| compound | system | theory | remark | difference in gas-referenced transition-state energy between the covered and clean surfaces (covered − clean) [eV] |
|---|---|---|---|---|
| step N2H4* + Cl* → NH2NH* + HCl* on Mo(321) with a preadsorbed Cl coverage of 7.2 nm⁻² | 1.11 nm² of surface per periodic cell | rev-vdW-DF2 | this method missed its lab check on clean surfaces' barriers; the barrier may be too high, as the path starts above the reactants' lowest state; it binds differently on the clean surface; the clean surface's value is doubtful | 0.55 |
| reaction Ru(C2H5)Cp(CO)2* → Ru(C2H5)Cp(CO)* + CO* on Ru(0001) precovered with 10.1 O per nm² | 1.59 nm² of surface per periodic cell | RPBE//rev-vdW-DF2 | - | 2.02 |
| O2* → 2 O* on EtCp-precovered Rh(211) (1.7 EtCp/nm²) | 1.78 nm² of surface per periodic cell | r²SCAN+rVV10//rev-vdW-DF2 | the same calculation in rev-vdW-DF2 missed its lab check on clean surfaces' barriers; the slab's lower magnetic state isn't used; the clean surface's value is doubtful; the clean surface's cell may differ in width | -0.22 |